{"compound": "the reaction HCOOH* → HCO* + OH* on Ru(10-15) precovered with 1.8 acac per nm²", "system": "1.69 nm² cell, acac: acetylacetonate", "method": "rev-vdW-DF2", "remark": "this method missed its lab check on clean surfaces' barriers; any barrier to entering the layer is left out", "energy of the transition state relative to the gas-phase reactant [eV]": -1.12}
{"compound": "the reaction HCOOH* → COOH* + H* on Rh(211) precovered with 1.7 hfac per nm²", "system": "1.78 nm² cell, hfac: hexafluoroacetylacetonate", "method": "rev-vdW-DF2", "remark": "this method missed its lab check on clean surfaces' barriers; the layer has a lower arrangement that the search missed; the search may have missed a lower arrangement of the layer; any barrier to entering the layer is left out; the saddle is mainly another motion than the bond's breaking", "energy of the transition state relative to the gas-phase reactant [eV]": -0.65}
{"compound": "H2O* → OH* + H* on ethylbenzene-precovered Mo(321) (1.2 molecules/nm²)", "system": "1.67 nm² cell, PhEt: ethylbenzene", "method": "rev-vdW-DF2", "remark": "this method missed its lab check on clean surfaces' barriers; any barrier to entering the layer is left out", "energy of the transition state relative to the gas-phase reactant [eV]": -0.40}